r²SCAN on r²SCAN+rVV10 geometries gives the reaction Mg-O + H2O → Mg-OH + H-O of one molecule with one Mg-O bond in amorphous MgAl2O4 (at one 2.27 Å bond picked for a low transition state, with the attacked Mg bonded to 5 O, and the leaving O to 2 Al and 2 Mg at angles of 86°, 89° and 127° to the bond) (remark: barely checked against measurements; a learned potential made the glass; other bonds change too; probably about 0.2 eV too low, to judge by coupled cluster on molecules; the search is unsure in glasses with a metal) a transition-state energy (relative to the free gas and the empty glass) of -0.05 eV.
LAK on r²SCAN geometries predicts that an O atom (bonded to 2 In and 2 Ga; 3.03 Å from the defect) at an O vacancy (charge 0; the missing O was bonded to 2 In and 2 Ga; nearest metals Ga at 1.8 Å, In at 1.8 Å, Ga at 2.2 Å, In at 2.8 Å and Ga at 3.5 Å) in amorphous ternary oxide containing indium and gallium in a mole ratio of 1 to 2 (remark: such values missed their lab check; a learned potential made the glass; includes a lasting rearrangement of the glass) has a quadrupole coupling C_Q of ¹⁷O of -3.26 MHz.
r²SCAN predicts that the N dopant at the O site of amorphous Ga-Zn-O with cation ratio Ga:Zn = 1:5 (threefold O site in the pristine host with Ga at 1.81 Å and Zn at 1.86 and 1.92 Å, E_F = E_C, ½N2 and ½O2 as references) (remark: a learned potential made the glass; not checked against measurements, and a related check on crystals missed; a single hole may be bound too weakly; one site in one model) has a formation energy (charge 0) of 4.39 eV.
ωB97X-D3(BJ) gives gaseous GeMe2 (name: dimethylgermanium) (remark: a structure keeps a stray imaginary mode) a Hirshfeld charge on the Ge atom of 0.26 e and a Hirshfeld charge on each methyl ligand of -0.13 e.
rev-vdW-DF2 predicts that an ordered monolayer of the carboxylic acid C7H6O2 (R-COOH → RCOO* + H*, R = phenyl, H* on a surface anion) on bare monoclinic HfO2(-111) (4.58 molecules per nm², 2 per cell) has a mean number of bonds to the surface of 1.5 per molecule and a mean bond length from the molecule's O to the surface's Hf of 2.19 Å.
PBE0-D3(BJ)//ωB97X-D3(BJ) predicts that cleavage of the Mo(C2H4)–CO bond in gas-phase Mo(C2H4)(CO) (remark: not checked against measurements; a ground state's spin is unsure) has a bond dissociation energy at 0 K of 1.35 eV.
r²SCAN+rVV10 gives one Ne atom in glassy SiO2 (TS geometry at one supercell's bottleneck, ringed by 7 Si and 7 O atoms and centred 2.05 Å from the nearest atom of the empty host, with a closest Ne–O contact of 2.49 Å) (remark: a learned potential made the glass) a Bader charge of Ne of -0.03 e, a largest displacement of an atom of the glass of 0.48 Å and a strain energy of the glass of 0.18 eV.
B2GP-PLYP-D3(BJ)//ωB97X-D3(BJ) predicts that the gas-phase dissociative ionization e⁻ + SiMe2(nBu) → SiMe(nBu)⁺ + CH3 + 2 e⁻ (remark: not checked against measurements) has a thermochemical threshold energy at 0 K of 9.75 eV.
HSE06 on r²SCAN geometries predicts that an O atom (bonded to 1 In and 2 Zn at 1.88 to 2.01 Å) in low-density amorphous structure of InGaZnO4 at 4.75 grams per cubic centimetre (quenched, defect-free, sample ID 2) (remark: such values missed their lab check; a learned potential made the glass) has a quadrupole coupling C_Q of ¹⁷O of 5.33 MHz.
r²SCAN predicts that N at a Σ3(110) twist GB in bcc Mo (solute coverage of one atom per 0.84 nm²) (remark: not checked against measurements) has a free-surface segregation energy from an interstitial site in bulk Mo (negative if bound) (solute at its most stable site on either fracture surface) of -2.49 eV.
PBE0-D3(BJ) predicts that gaseous SiMe3(NiPr2) has a Si-C distance (centre to ligand) of 1.877 Å, a Si-N distance (centre to ligand) of 1.735 Å, an intrinsic atomic orbital charge on the central Si of 1.26 e and a Bader charge on the central Si of 2.93 e.
r²SCAN+rVV10 gives Co:Hf0.5Zr0.5O2 in the antipolar Pbca phase, 3.12 cation% Co, with compensating V_O on 1.56% of O sites (zero pressure, one Zr16Hf15CoO63 SQS) a mean Bader charge of Co of 1.36 e, a mean Bader charge of Hf of 2.73 e, a mean Bader charge of Zr of 2.69 e and a mean Bader charge of O of -1.35 e.
r²SCAN+rVV10 gives the reaction Si-C + CH3OH → Si-OCH3 + H-C of one molecule with one Si-C bond in hydrogenated amorphous SiCN with 39 atomic percent hydrogen (simulated as Si36N22C28H54) (single typical site: bond length 1.87 Å, Si under attack with 1 N and 3 C neighbors, departing C with 2 H and 2 Si neighbors and angles to the bond of 105°, 113° and 117°) (remark: not checked against measurements; the glass is a bond-switching model) an energy of the molecule beside the bond before it reacts (relative to the free gas and the empty glass) of -0.53 eV.
a collision-limit estimate on PBE0-D3(BJ) predicts that the gas-phase reaction YCp2(NEtMe) → YCp2 + NEtMe (remark: not checked against measurements) has a log10 of an upper bound on the high-pressure rate constant in s⁻¹ (200 °C) of -16.3, a log10 of an upper bound on the high-pressure rate constant in s⁻¹ (300 °C) of -9.9 and a log10 of an upper bound on the high-pressure rate constant in s⁻¹ (400 °C) of -5.4.
r²SCAN on r²SCAN+rVV10 geometries predicts that intact adsorbed BF3 on AlN(0001), with NH2 on three in four of the top Al atoms and NH3 on the rest (coverage 1.00 per nm²) (remark: the slab has an unscreened polarization field) has a shift of the vacuum level by the adsorbate (relative to the adsorbate-free surface) of 1.43 eV.
ωB97M-V/SMD//B3LYP-D4 gives the aqueous cleavage of the Si-N bond of SiCl(OH)2-NHSiH3 (a cluster model of nitride with leftover Cl) by HF with H3O⁺ (associative route in 1 M pre-associated etchant with 3 extra explicit solvent waters) (remark: this method missed its lab check) an electronic energy of the reactant complex relative to the separated reactants of -38.8 kJ/mol, an electronic energy of the first transition state relative to the separated reactants (Si-F forms) of -22.3 kJ/mol, an electronic energy of the intermediate relative to the separated reactants (adduct) of -109.5 kJ/mol, an electronic energy of the second transition state relative to the separated reactants (Si-N breaks) of -68.4 kJ/mol and an electronic energy of the product complex relative to the separated reactants of -129.1 kJ/mol.
ωB97M(2)//PBE0-D3(BJ) predicts that the gas-phase reaction HfCl3(NHiPr) → HfHCl3 + HN=CMe2 (remark: not checked against measurements; the saddle lies below the separated products) has an activation enthalpy at 298 K (one step) of 153.2 kJ/mol.
PBEsol predicts that the S_Ru defect at the Σ9 (221)[1-10] symmetric tilt GB in CsCl-type RuAl (1.25 at/nm² of solute) (remark: not checked against measurements) has a segregation energy from the same sort of site in bulk RuAl (negative if bound) (most stable site) of -1.75 eV.
LDA gives rutile TiO2 with 1 Mg for Ti and 1 interstitial Mg in 16 formula units (lowest arrangement found, stress-free, space group Cm, the ideal rutile cell's axes a ≤ b, single domain at 0 K and fixed strain) (remark: the same calculation in r2SCAN+rVV10 missed its lab check; the rutile cell can't hold a distortion that may lower it; undoped rutile TiO2 comes out much too soft) a mean static permittivity of 69.7, a static permittivity along a of 62.5, a static permittivity along b of 60.7 and a static permittivity along c of 85.9.
r²SCAN + Landauer transport predicts that the Σ53 (720)[001] symmetric tilt grain boundary in fcc Cu (remark: this method missed its lab check) has a specific resistance of 0.139 fΩ m², a mean electron reflection probability of 13.6 % and a Landauer conductance per area of 0.9838 ×10¹⁵ S/m².
HSE06 predicts that interstitial O in non-crystalline In-Zn oxide of metal ratio In:Zn = 2:1 (at a site where it rests at charge 0 as a peroxide ion, with O bonded to Zn at 1.96 Å, In at 2.20 Å, In at 2.56 Å, and O bonded to Zn at 2.03 Å, In at 2.23 Å, Fermi level at the conduction band minimum, against ½O2) (remark: a learned potential made the glass; not checked against measurements, and a related check on crystals missed; one site in one model) has a formation energy (charge 0) of 0.58 eV and a formation energy (charge -2) of -0.23 eV.
PBEsol predicts that a 6-atom palladium nucleus on clean θ-TaN(0001) (Ta-terminated) (no chemical reaction with the support) (remark: the same calculation in r2SCAN+rVV10 missed its lab check; a larger cell may hold a lower, longer shape) has an energy of the heaped or upright form less the flat-lying form of 2.44 eV.
optB88-vdW//r²SCAN+rVV10 predicts that the reaction NH2* + CF3COOH → O2CCF3* + NH3 on a-Si3N4 with 4.3 NH2/nm² and 4.3 NH/nm² (supercell area of 1.16 nm²) (remark: not checked against measurements; its edge-sharing tetrahedra may be unusually reactive; one patch of a glass that a learned potential made; the slab has a lower form) has a reaction energy (from the separated reactants to the adsorbed products) of -1.35 eV, a reaction energy (from the separated reactants to the separated products) of -0.83 eV and a desorption energy of the gaseous product of 0.53 eV.
HSE06 gives Cr_Zr defect in a free-standing 1T-ZrS2 monolayer (remark: depends on the cell's size; a hybrid suits the metal reservoir poorly; not checked against measurements) a formation energy when neutral (from bcc Cr and hcp Zr) of 4.11 eV.
RPBE + a Boltzmann size-effect model predicts that Ti5Si3 (P63/mcm) (averaged over orientations, single crystal with fully diffuse surfaces) (remark: not checked against measurements; its bulk resistivity comes from a calculation that missed its lab check) has a thin-film resistivity at 295 K (5 nm thick) of 77.7 μΩ cm, a thin-film resistivity at 295 K (10 nm thick) of 65.5 μΩ cm, a thin-film resistivity at 295 K (20 nm thick) of 59.6 μΩ cm and a thin-film resistivity at 295 K (50 nm thick) of 56.4 μΩ cm.
ωB97M-V/C-PCM//B3LYP-D4 gives the aqueous oxidation of the Si-H bond of SiH2F-H by HO2⁻ (3 further explicit waters, etchant at 1 mol/L, multistep oxidation) (remark: this method missed its lab check; probably too high, as this functional overestimates saddles with a long O-O bond) a Gibbs energy barrier at 25 °C (largest rise from the reactants or any minimum reached first) of 76.4 kJ/mol and a log10 of the Eyring rate per bond in s⁻¹ (25 °C, 1 mol/L of etchant) of -0.6.
PBE0-D3(BJ) predicts that the gas-phase reaction Zr(iPr)(NMe2)3 → ZrH(NMe2)3 + propene (remark: not checked against measurements) has an activation enthalpy at 298 K (one step) of 125.6 kJ/mol and an activation entropy at 298 K and 1 bar (one step) of -15 J/(mol K).
B2GP-PLYP-D3(BJ)//ωB97X-D3(BJ) predicts that NbO⁻ formation by electron attachment to gas-phase Nb(O)H with loss of a neutral hydrogen atom (remark: not checked against measurements; spin-contaminated) has a thermochemical threshold energy at 0 K of 1.63 eV.
r²SCAN gives the Σ9 (110)/(-7-78)[1-10] asymmetric tilt grain boundary in bcc W (remark: not checked against measurements) a work of separation of 4.53 J/m².
HSE06 gives the complex formed by a native C interstitial and a native C interstitial in 4H-silicon carbide (P63mc) (4H polytype, charge +1, spin 1/2, about Cs symmetry, nucleus: Si with 4 C at 1.81 to 1.86 Å, 2.68 Å from the atom with the most spin) (remark: the isotropic part lacks core polarization) a principal ²⁹Si hyperfine value (smallest in size) of -18.9 MHz, a principal ²⁹Si hyperfine value (middle in size) of -19.5 MHz and a principal ²⁹Si hyperfine value (largest in size) of -75.9 MHz.
rev-vdW-DF2//r²SCAN+rVV10 gives SF6 adsorbed on bare β-Ga2O3(010) (coverage 0.73 per nm², intact) (remark: not checked against measurements; the surface is metastable, as it has a lower form) an adsorption energy (negative if bound) of -0.26 eV.
r²SCAN+rVV10 predicts that one adsorbed W atom on an Ta(110) substrate has a distance to the nearest Ta atom (at the easiest hop's saddle) of 2.43 Å, a height above the clean surface's outermost atom (at the easiest hop's saddle) of 1.81 Å, a Bader charge (at the easiest hop's saddle) of -0.57 e and a magnitude of its Hirshfeld spin moment (at the easiest hop's saddle) of 0.43 μB.